Crystal, Case, Functional, Remark, ¹⁷O C_Q [MHz]
amorphous-phase InGaZnO4, "O atom (bonded to 2 In, 1 Ga and 1 Zn at 1.84 to 2.30 Å), quenched structure 2, no defects", LAK on r2SCAN geometries, "such values missed their lab check; a learned potential made the glass; the sign means little, as η is near 1", -2.92